Computed values

[r²SCAN+rVV10] atomic O adsorbed on hydroxylated rutile SnO2(110), with 4.7 terminal OH and 4.7 bridging OH per nm², surface concentration 0.78E14 cm-2 (remark: not checked against measurements; depends on the slab's thickness; at best metastable, as a reacted form is lower in r2SCAN+rVV10; a bond of the surface opens): electronic adsorption energy ΔE_ads, exothermic negative = -1.41 eV, E(adsorbate/surface) − E(surface) − ½E(O2) = 1.42 eV
[r²SCAN+rVV10//rev-vdW-DF2] atomic I adsorbed on Si-terminated CoSi2(111) precovered with 7.2 I per nm², surface cell area 1.12 nm² (remark: the same calculation in rev-vdW-DF2 missed its lab check on clean surfaces): adsorbate binding energy (negative = attractive) = -1.89 eV, weakening of adsorption relative to the clean surface (positive if weaker) = 0.75 eV
[RPBE//rev-vdW-DF2] O3 on Rh(111) with 2.0 preadsorbed CH2CHCH2 per nm², surface cell area 1.01 nm² (remark: the same calculation in rev-vdW-DF2 missed its lab check on clean surfaces; a stray imaginary mode, so a lower structure may lie near; an adsorbed state may be short-lived; it may split as it lands): adsorbate binding energy (negative = attractive) = -1.81 eV
[ωB97M-V//r²SCAN+rVV10] SiCl4 on bare beta-Ga2O3(010), adsorbed without dissociation, 0.73/nm² (remark: not checked against measurements; the surface is metastable, as it has a lower form; at best metastable, as a reacted form is lower in r2SCAN+rVV10): electronic adsorption energy ΔE_ads, exothermic negative = -2.26 eV